TaSi2 [P3212, trigonal], Sr_Ta center, 1 of 9 replaced by DFT-HSE06 -> near-Fermi-level density of states (DOS, window half-width ≈ 0.4 eV) 0.220 states/eV per atom
Nb3Au [Pm-3n], Zr substituting for Au, 25% Zr by DFT-r2SCAN -> near-Fermi-level density of states (DOS, window half-width ≈ 0.4 eV) 1.030 states/eV per atom
W3Rh5 [Amm2, orthorhombic], Re_W center (site 1 of 3), 1 of 12 replaced by DFT-HSE06 -> near-Fermi-level density of states (DOS, window half-width ≈ 0.4 eV) 0.551 states/eV per atom
MnPt5P [P4/mmm], Ag substituting for Pt (11-fold site), 1 in 20 by DFT-HSE06 -> near-Fermi-level density of states (DOS, window half-width ≈ 0.4 eV) 0.267 states/eV per atom, spin polarization near the Fermi level 13.86 %, max. atomic spin moment m_s 4.471 μ_B
TiS [P63/mmc] by r2SCAN+SOC -> near-Fermi-level density of states (DOS, window half-width ≈ 0.4 eV) 0.614 states/eV per atom
LaRhSn5 [P4/mmm, tetragonal], Ga_Sn center (11-fold site), 1 of 20 replaced by DFT-PBEsol -> near-Fermi-level density of states (DOS, window half-width ≈ 0.4 eV) 0.462 states/eV per atom
Ti3Ta3GeSi2 [P-62m] by DFT-r2SCAN -> near-Fermi-level density of states (DOS, window half-width ≈ 0.4 eV) 0.740 states/eV per atom, Voigt–Reuss–Hill shear modulus 95.58 GPa, isotropic Young's modulus in the Voigt–Reuss–Hill (VRH) scheme 244.8 GPa, elastic stiffness constant C11 308.3 GPa, elastic stiffness constant C12 112.4 GPa, elastic stiffness constant C13 142.1 GPa
Sr3SbO6 [R-3, rhombohedral], Hf_Sr center (site 1 of 2), 1 of 12 replaced by DFT-PBEsol -> near-Fermi-level density of states (DOS, window half-width ≈ 0.4 eV) 0.588 states/eV per atom
Ti5Si3 [P63/mcm, hexagonal], Cr_Ti center (15-fold site), 1 of 20 replaced by DFT-PBEsol -> near-Fermi-level density of states (DOS, window half-width ≈ 0.4 eV) 0.740 states/eV per atom, spin polarization near the Fermi level 4.37 %, max. atomic spin moment m_s 1.523 μ_B
FeCo5Al6 [Cmmm, orthorhombic] by DFT (LDA) -> near-Fermi-level density of states (DOS, window half-width ≈ 0.4 eV) 0.459 states/eV per atom
SrRh3Zn2 [P6/mmm, hexagonal] by LDA (VWN) -> near-Fermi-level density of states (DOS, window half-width ≈ 0.4 eV) 1.078 states/eV per atom
Ta2Si [I4/mcm, tetragonal], Be_Si center, with 12.5% beryllium by DFT-HSE06 -> near-Fermi-level density of states (DOS, window half-width ≈ 0.4 eV) 0.417 states/eV per atom
CaLaN4 [C2] by DFT-PBEsol -> near-Fermi-level density of states (DOS, window half-width ≈ 0.4 eV) 0.448 states/eV per atom
Sc5SiS5 [C2/m] by HISS -> near-Fermi-level density of states (DOS, window half-width ≈ 0.4 eV) 0.176 states/eV per atom
MgY3Ag4 [P4/mmm], neutral Y vacancy (site 1 of 3), 32-atom cell by BEEF-vdW -> near-Fermi-level density of states (DOS, window half-width ≈ 0.4 eV) 0.774 states/eV per atom
V5RhSi2 [P-4m2, tetragonal] by DFT-HSE06 -> near-Fermi-level density of states (DOS, window half-width ≈ 0.4 eV) 0.476 states/eV per atom
6R-TaSe2 [R3m], Pt substituting for Ta (site 1 of 2), 1 in 8 by rVV10 -> near-Fermi-level density of states (DOS, window half-width ≈ 0.4 eV) 0.559 states/eV per atom
damiaoite (PtIn2), Sn_Pt center, 1 of 8 replaced by LAK -> near-Fermi-level density of states (DOS, window half-width ≈ 0.4 eV) 0.344 states/eV per atom
Zr5Pb3Sn [P63/mcm, hexagonal] by DFT (LDA) -> near-Fermi-level density of states (DOS, window half-width ≈ 0.4 eV) 0.637 states/eV per atom
Sc3Fe8Ga [Cm, monoclinic] by r2SCAN+rVV10 -> near-Fermi-level density of states (DOS, window half-width ≈ 0.4 eV) 0.711 states/eV per atom, spin polarization near the Fermi level -36.69 %, max. atomic spin moment m_s 2.540 μ_B
Ti6PtGe2 [P-62m, hexagonal], V_Ti[0] center (13-fold site), 27-atom supercell by HSE12s -> near-Fermi-level density of states (DOS, window half-width ≈ 0.4 eV) 0.816 states/eV per atom
Sc4RhAg3 [P4/mmm, tetragonal] by DFT-PBEsol -> near-Fermi-level density of states (DOS, window half-width ≈ 0.4 eV) 0.874 states/eV per atom
HfNb2TiO8 [Cmm2, orthorhombic] by DFT (LDA) -> near-Fermi-level density of states (DOS, window half-width ≈ 0.4 eV) 0.583 states/eV per atom, spin polarization near the Fermi level 17.83 %, max. atomic spin moment m_s 0.426 μ_B
Sn2Te3 [R-3m, rhombohedral] by DFT-r2SCAN -> near-Fermi-level density of states (DOS, window half-width ≈ 0.4 eV) 0.473 states/eV per atom